Computed values

- orthorhombic Si2GeSn (Pmm2), +3% equibiaxial strain in (001): GFN1-xTB (tight binding) lowest Γ-point phonon frequency excluding acoustic modes (imaginary reported as negative) 64.57 cm-1
- trigonal MoRuN2 (P-3m1): PET-OMat-S (machine-learned potential) lowest Γ-point phonon frequency excluding acoustic modes (imaginary reported as negative) -227.2 cm-1
- rhombohedral Ni2PdCo2 (R-3m): EAM (force field) lowest Γ-point phonon frequency excluding acoustic modes (imaginary reported as negative) 68.04 cm-1
- double perovskite NbYBa2O6, keeping the Ba2ScNbO6 lattice: DFT-PBE lowest Γ-point phonon frequency excluding acoustic modes (imaginary reported as negative) -122.7 cm-1, mean high-frequency relative permittivity 4.826, static refractive index n(0) averaged over directions 2.197, double refraction (ne − no) 0.000
- trigonal AlGa3N4 (P3m1), +1% equibiaxial strain in (0001): DFT-PBEsol lowest Γ-point phonon frequency excluding acoustic modes (imaginary reported as negative) 107.5 cm-1
- trigonal Pb3LiCs2I9 (P-3m1): PET-OMAD-S (machine-learned potential) lowest Γ-point phonon frequency excluding acoustic modes (imaginary reported as negative) -160.7 cm-1
- orthorhombic Ge5Si (Imm2), +0.75% equibiaxial strain in (001): DFT-PBEsol lowest Γ-point phonon frequency excluding acoustic modes (imaginary reported as negative) 76.73 cm-1
- monoclinic Al2Sc5As7 (C2/m): SevenNet-l3i5 (machine-learned potential) lowest Γ-point phonon frequency excluding acoustic modes (imaginary reported as negative) 80.22 cm-1
- tetragonal ZnMgTe2 (P-4m2): DFT-PBEsol lowest Γ-point phonon frequency excluding acoustic modes (imaginary reported as negative) 52.92 cm-1
- trigonal AlGaNP (P3m1), (0001) in-plane biaxial strain of -3%, no out-of-plane cell relaxation: DFT (LDA) lowest Γ-point phonon frequency excluding acoustic modes (imaginary reported as negative) 58.83 cm-1
- cubic TiSiO4 (F-43m): SevenNet-l3i5+D3(BJ) (machine-learned potential) lowest Γ-point phonon frequency excluding acoustic modes (imaginary reported as negative) -37.63 cm-1
- α-MoSi2 (I4/mmm), -0.75% biaxial strain in the (110) plane: DFT-PBE lowest Γ-point phonon frequency excluding acoustic modes (imaginary reported as negative) 264.2 cm-1
- trigonal AlInCu2O4 (P-3m1), ε_[1-100] = +3.6%, uniaxial: DFT-PBE lowest Γ-point phonon frequency excluding acoustic modes (imaginary reported as negative) 51.11 cm-1
- rhombohedral Cu2NiPt (R3m): EAM (force field) lowest Γ-point phonon frequency excluding acoustic modes (imaginary reported as negative) 60.85 cm-1
- rhombohedral MgPbS2 (R3m): MACE-MPA-0 (machine-learned potential) lowest Γ-point phonon frequency excluding acoustic modes (imaginary reported as negative) 36.48 cm-1
- In2Te5 (I4/m): DFT-PBEsol lowest Γ-point phonon frequency excluding acoustic modes (imaginary reported as negative) 39.68 cm-1